Simulation summary

r²SCAN run on TlZr2O2 (I4/mmm), (101) surface finished: WF = 3.67 eV
GGA-PBEsol run on NbMoFeRu3ZnSn (#129), (201) slab finished: WF = 4.53 eV